Computed values

According to r2SCAN, the (110) surface plane of Rb$_{2}$NaCoF$_{6}$ (space group Fm$\bar{3}$m) (thickness t = 6.1 Å) has an E$_{vac}$ − E$_{CBM}$ of 5.24 eV. At the optB88-vdW level, HfTiTa$_{2}$Si$_{8}$ (space group Cm) shows an electronic DOS in a window of about ±0.4 eV centered on the Fermi energy of 0.400 states/eV per atom. At the PET-OMat-S+D3(BJ) (machine-learned potential) level, the (010) surface of ZnCd2Hg3S3Te3 (space group Cm) (13.0 Å film) shows a surface energy per unit area of 0.32 J m⁻². According to PBE+D3(BJ), the point defect Sn$_{\mathrm{Sb}}$ (site 3 of 3) in BiSb$_{3}$Se$_{2}$Te$_{4}$ (space group R3m) (11.1% Sn doping) has a computed energy of the lowest unoccupied state relative to the highest occupied state of 0.000 eV. According to r2SCAN, the (010) surface of GeSiO4 (space group Cmmm) (12.3 Å film) has an IP of 8.13 eV. According to PBEsol, the (010) surface of VNbO4 (space group P21/c) (9.4 Å film) has an electronic DOS in a window of about ±0.2 eV centered on the Fermi energy of 0.420 states/eV per atom, a spin polarization ratio near the Fermi energy of 93.69 % and a largest atomic spin magnetic moment of 1.437 μB. According to PET-OMAD-S (machine-learned potential), the (001) surface plane of orthorhombic palladium monogermanide (thickness t = 6.2 Å) has a surface energy per unit area of 1.27 J m⁻². According to EAM (force field), the (110) surface plane of body-centered cubic columbium (thickness t = 13.9 Å) has a surface energy per unit area of 2.04 J m⁻². As measured, Nb (Im-3m) has a mean surface energy of 2.1 J/m² (high temperature, printed temperature unit doubtful). At the LDA level, a neutral Sb-on-Ga antisite (site 1 of 2) in InGaAlSb2As (space group Pm) (24-atom cell, from the pure elements) (remark: doubtful: it includes the strain energy of another functional's geometry) shows a formation enthalpy of 1.45 eV. According to PBEsol, the (001) surface plane of B20 nickel monosilicide (thickness t = 8.9 Å) has a work function of 4.80 eV. In the lab, NiSi (Pnma) shows a work function of 4.82 eV. At the optB88-vdW level, the point defect W$_{\mathrm{i}}^{×}$ in WMoS$_{4}$ (space group P$\bar{6}$m2) (24-atom simulation cell, with respect to the elemental phases) (remark: doubtful: it includes the strain energy of another functional's geometry) shows a formation enthalpy of 3.10 eV. At the PBEsol+D3(BJ) level, the point defect Zn$_{\mathrm{Ga}}$ in In$_{3}$GaSe$_{2}$S$_{2}$ (space group P3m1) (-3% (0001) epitaxial strain, dopant fraction 1/4) (remark: doubtful) shows a net spin magnetization integrated over the cell of 0.000 μB and a largest atomic spin magnetic moment of 0.000 μB.